| Crystal | Space group | Functional | Remark | Formation energy [eV atom⁻¹] |
|---|---|---|---|---|
| TaWMoN$_{3}$ | P3m1, #156 | PET-OMAD-S (machine-learned potential) | - | -0.7 |
| Ge5C3 | P-43m | PET-OMat-S (machine-learned potential) | - | 0.6 |
| ordered In$_{0.5}$Sc$_{0.5}$N | P3m1, #156 | PET-OMat-S (machine-learned potential) | - | -0.8 |
| MoPAs | Cm, #8 | DFT-PBE | doubtful: it includes the strain energy of another functional's geometry | -0.4 |
| ordered RuGe$_{0.25}$Sn$_{0.75}$ | R3, #146 | PET-MAD-S 1.6 (machine-learned potential) | - | -0.1 |
| YNi$_{4}$B | P6/mmm, #191 | DFT-PBEsol | - | -0.5 |
| ordered ZnSe$_{0.5}$Te$_{0.5}$ | Pmmm, #47 | PET-OMat-S (machine-learned potential) | - | -0.3 |
| TaZrC | P3m1 | DFT-r2SCAN | - | -0.7 |